{"formula": "reaction Ir(C2H4)(acac)* → Ir(acac)* + C2H4* on Ir(100)", "case": "acac: acetylacetonate", "xc": "optB88-vdW//rev-vdW-DF2", "remark": "the same calculation in rev-vdW-DF2 missed its lab check", "activation energy from the adsorbed reactant [eV]": 1.32}
{"formula": "BH2OC(CH3)(CHC(CH3)(O))* → BHOC(CH3)(CHC(CH3)(O))* + H* on Mo(110)", "xc": "r²SCAN+rVV10//rev-vdW-DF2", "remark": "the same calculation in rev-vdW-DF2 missed its lab check; a lower, chelated state may have been missed", "activation energy from the adsorbed reactant [eV]": 0.37}
{"formula": "CCHCCCHCHCC(ads) → CHCCCHCHCC(ads) + C(ads) on Rh(100)", "xc": "optB88-vdW//rev-vdW-DF2", "remark": "the same calculation in rev-vdW-DF2 missed its lab check; close to its periodic image, so may depend on the cell's size", "activation energy from the adsorbed reactant [eV]": 1.13}